DFT results

Calculations on a neutral As-site vacancy (site 2 of 2) in Ga4NAs3 (space group Amm2) (32-atom cell, μi = μi(pure element)) with PET-OMat-S (machine-learned potential) yield a formation energy of 1.61 eV.
With HSE06, we obtain for a neutral Ca-on-Au antisite defect (3-fold site) in Sn2Au3Ca2 (space group C2/m) (42-atom cell, μi = μi(pure element)) (remark: doubtful: it includes the strain energy of another functional's geometry) a formation energy of 1.09 eV.
With LDA, we obtain for a neutral interstitial O atom in hexagonal lutetium(III) hydride (H-rich environment, 24 atoms per supercell) (remark: doubtful: it includes the strain energy of another functional's geometry) a formation energy of -3.58 eV.
Calculations on a neutral Cd-site vacancy (site 4 of 4) in ZnCd4SSe4 (space group R3m) (30-atom cell, μi = μi(pure element)) with r2SCAN yield a formation energy of 4.26 eV.
Calculations on a neutral Ta self-interstitial in TaHfS2Te2 (space group P3m1) (24-atom cell, μi = μi(pure element)) with rev-vdW-DF2 yield a formation energy of 0.77 eV.
Calculations on a neutral interstitial Cu atom in VSbO5 (space group C2/c) (28-atom cell, μi = μi(pure element)) with N12 (remark: doubtful: it includes the strain energy of another functional's geometry) yield a formation energy of 0.27 eV.
With MS-B86bl, we obtain for a neutral Ir-site vacancy (next to 10 Ir and 2 Pt) in PtIr7 (space group Fm-3m) (Ir-rich environment, 32 atoms per supercell) (remark: doubtful: it includes the strain energy of another functional's geometry) a formation energy of 1.65 eV.
Calculations on a neutral Li interstitial in FrZnAs (space group P63/mmc) (24-atom cell, from the pure elements) with rMS-RPBEl (remark: doubtful: it includes the strain energy of another functional's geometry) yield a formation energy of 1.57 eV.